hexagonal W₃GaC₂ (P6₃/mmc, no. 194)
functional: DFT-r2SCAN
density: 14.39 g/cm³
mean distance to the nearest neighbour: 2.232 Å
lattice constant a: 3.070 Å
lattice constant c: 18.24 Å
mean distance from the W site to its first shell of neighbours: 2.149 Å

hexagonal LaSH (P-6m2, no. 187)
functional: DFT (LDA)
hole mass (harmonic mean over directions): 0.396 m_e

tetragonal ZrPt₆Ag (P4/mmm, no. 123), -2.4% biaxial strain in the (001) plane
functional: DFT-r2SCAN
volume: 15.7 Å³ per atom

Ba2PbWO6 (C2/m), on the lattice of Ba2CaWO6
functional: DD-RSH-CAM
computed band gap: 2.59 eV

tetragonal Pu₂Pt₂Pb (P4/mbm, no. 127)
functional: DFT-HSE06
computed band gap: 0.00 eV

purple plague (AuAl₂) (Fm-3m, no. 225)
functional: PET-OMAD-S (machine-learned potential)
lowest optical phonon at the zone centre (negative if imaginary): 221.4 cm⁻¹

triclinic CuAgAl₂Te₄ (P1, no. 1)
functional: DFT-HSE06
computed band gap: 0.77 eV

Al6N2P3As (P3m1), at 8 GPa
functional: B3LYP
computed band gap: 0.85 eV

tetragonal Ta₈Nb₂MoW (I4/mmm, no. 139)
functional: DFT-PBEsol
density of states within about 0.4 eV of the Fermi level: 1.136 states/eV per atom

tetragonal La₂AsN (P4/mmm, no. 123), -1.2% uniaxial strain along [110]
functional: DFT-PBEsol
volume: 23.6 Å³ per atom

CsFeF6 (R-3)
functional: RS-DDH
largest spin moment on one atom: 2.846 μB

tetragonal Fr₂NaLiSe₂ (P-4m2, no. 115), on the lattice of Fr2NaLiTe2
functional: DFT-PBEsol
elastic constant C11: 16.54 GPa
elastic constant C12: 1.47 GPa
elastic constant C13: -0.62 GPa
elastic constant C33: -5.36 GPa
elastic constant C44: 4.40 GPa

rhombohedral SbBSe (R-3m, no. 166), +1.5% biaxial strain in the (0001) plane
functional: DFT-HSE06
density of states within about 0.2 eV of the Fermi level: 0.104 states/eV per atom

orthorhombic In₃Ga₂P₂As₃ (Imm2, no. 44)
functional: DFT-PBEsol
computed band gap: 0.15 eV

CoGeSi (P63/mmc)
functional: DFT-PBEsol
formation energy: 0.10 eV per atom

tetragonal Sn₅SSe₃Te (I4mm, no. 107), at 1.5 GPa
functional: DFT-r2SCAN
lattice constant a: 4.248 Å
lattice constant c: 30.30 Å
density: 6.014 g/cm³
mean distance to the nearest neighbour: 2.830 Å
shortest distance from Sn to its first shell of neighbours: 2.683 Å
longest distance from Sn to its first shell of neighbours: 3.505 Å

μ-W₆Fe₇
functional: DFT (LDA)
computed band gap: 0.00 eV

triclinic K₂Sn₄SeS₇ (P1, no. 1), +2% biaxial strain in the (010) plane
functional: DFT-HSE06
longest distance from K to its first shell of neighbours: 4.095 Å

orthorhombic CaMgMn₄O₁₀ (Amm2, no. 38)
functional: DFT-PBEsol
remark: not the ground state
volume: 12.8 Å³ per atom

monoclinic Mo₃PtS₇Te (Pm, no. 6), +2.4% uniaxial strain along [100], other dimensions held
functional: rev-vdW-DF2
computed band gap: 0.00 eV

rhombohedral CaPd₄O₈ (R-3m, no. 166)
functional: PET-OMat-S (machine-learned potential)
volume: 14.5 Å³ per atom

orthorhombic BaSe₂Mo₂O₁₁ (Cmc2₁, no. 36), +0.75% biaxial strain in the (010) plane
functional: DFT-PBEsol
electron effective mass: 2.07 electron masses

Ta3Nb5N8 (P-6m2), P-6m2 order with 6% unlike pairs
functional: DFT-r2SCAN
density of states within about 0.4 eV of the Fermi level: 0.100 states/eV per atom
energy relative to the P3m1 order: 0.732 meV/atom

triclinic AsSCl (P-1, no. 2), on the lattice of AsSBr
functional: DFT (LDA)
computed smallest direct gap: 1.949 eV